DFT results

formula & symmetry & method & volume [Å³/atom] \\
\hline
Ga3AlO6 & Cm & SevenNet-l3i5 (machine-learned potential) & 10.6 \\